Calculated properties

Calculations on a neutral potassium vacancy (V_K) in rhombohedral KNaSn2Cl6 in R3 (40-atom cell) with hybrid DFT (HSE06) yield a theoretical largest gap near EF of 2.464 eV and a theoretical highest occupied to lowest unoccupied eigenvalue gap of 0.000 eV.
With DFT-PBEsol, we obtain for Ga substituting for Ni in Nb3NiS6 in P6322 (1 in 4) an energy of substitution of 0.01 eV.
Calculations on Nb substituting for Zr in YZrN2 in R-3m (1 in 7) with DFT-PBEsol yield a density of states within about 0.4 eV of the Fermi energy of 0.239 states/eV per atom.
With DFT (r2SCAN), we obtain for Cd2Hg2SeTe2S in Cm a formation enthalpy of -0.41 eV/atom.
Calculations on neutral gallium on the antimony site (Ga_Sb) (site 4 of 7) in monoclinic In3Ga2Al2Sb7 in Cm (42-atom cell, from the pure elements) with DFT-PBEsol (remark: doubtful) yield an E_f of 1.51 eV.
With BEEF-vdW, we obtain for a chlorine-for-selenium substitution (Cl_Se) (site 1 of 4) in triclinic YPSe4 in P-1 (1 in 16) a net spin magnetic moment per cell of 0.999 μ_B and a maximum spin magnetic moment on a single atom of 0.209 μ_B.
With PET-OMat-S+D3(BJ) (machine-learned potential), we obtain for a sulfur-for-bromine substitution (S_Br) (site 2 of 2) in monoclinic Cs4HClBr2 in P2/m (1 in 8) an energy of substitution of 2.50 eV.
With DFT (r2SCAN), we obtain for orthorhombic La2CrFeB8 in Amm2 an average distance from Fe to its 11 nearest neighbors of 2.335 Å.
Calculations on an indium-for-mercury substitution (In_Hg) (next to 1 S and 3 Se) in monoclinic Hg3SSe2 in Cm (1 in 18) with MS-PBEl (remark: doubtful: it includes the strain energy of another functional's geometry) yield an energy of substitution of -0.52 eV.
With PBEsol+D3(BJ), we obtain for the (100) face of tetragonal silver chloride in P42/mnm (14.1 Å film) an ionisation energy of 5.97 eV. When AgCl (Fm-3m) is measured, the ionisation energy is 6 eV (photoemission threshold).
With rev-vdW-DF2, we obtain for orthorhombic Y2Ir4NiGa3 in C222 a density of states within about 0.4 eV of the Fermi energy of 0.651 states/eV per atom.
With DFT (r2SCAN), we obtain for a neutral aluminum vacancy (V_Al) (next to 2 As and 2 Sb) in orthorhombic InAl3As3Sb in Amm2 (32-atom cell, from the pure elements) an E_f of 3.37 eV.